r2SCAN predicts that La2Ir4CuGe3 (lanthanum iridium copper germanide) (space group P-4m2) has a ħω_p (intraband, unscreened) of 3.24 eV, a minimum unscreened plasma energy over polarizations of 2.03 eV, a lowest plasmon excitation energy of 15.15 eV, a solar absorptivity of the opaque material of 46 %, a VLT (10 nm film) of 24 % and a width of the energy range where the principal components of Re ε differ in sign of 0.00 eV.
r2SCAN gives the Zr-Ti-Ir-In compound ZrTi2Ir2In3 (space group Amm2) a plasma frequency ωp of 2.09 eV, a root-mean-square Fermi velocity of 3.48 ×10⁵ m/s, a product of electrical resistivity ρ and carrier mean free path λ of 41.0 ×10⁻¹⁶ Ω m², a lowest free-carrier plasma energy of 1.61 eV, a Drude plasma energy (maximum over directions) of 2.76 eV and a ρλ along the most favorable axis of 26.4 ×10⁻¹⁶ Ω m².